Calculated properties

At the HISS level, YCuOSe(100) surface (P4/nmm) (slab thickness = 3.8 Å) shows an EA of 2.67 eV.

According to BLYP, the (100) surface of Cs2AuBr7 (I4/mmm) (11.9 Å film) has an EA of 4.75 eV.

According to DFT-HSE06, In₂Ga₂N₃As(112̄0) surface (P3m1) (slab thickness = 5.3 Å) has an EA of 4.39 eV.

At the TASK level, the (111) surface of Cs2ThCl6 (Fm-3m) (12.3 Å film) shows an EA of 1.65 eV.